Calculated properties

melt-quenched amorphous B<sub>0.61</sub>H<sub>0.31</sub>N<sub>0.08</sub> (1.175 g/cm3) was studied in r²SCAN+rVV10 (remark: a learned potential made the glass), where its Cahill-Pohl minimum thermal conductivity at 300 K equals 1.2 W/(m K), its Cahill-Pohl minimum thermal conductivity at high temperature equals 1.4 W/(m K), its longitudinal speed of sound equals 5.88 km/s and its transverse speed of sound equals 3.59 km/s.
Within r²SCAN+rVV10, melt-quenched amorphous As<sub>11</sub>Ge<sub>5</sub>Se<sub>84</sub> (remark: a learned potential made the glass; its conductivities tend to be high) is found to have a Cahill-Pohl minimum thermal conductivity at 300 K of 0.24 W/(m K), a Cahill-Pohl minimum thermal conductivity at high temperature of 0.24 W/(m K), a longitudinal speed of sound of 2.06 km/s and a transverse speed of sound of 1.08 km/s.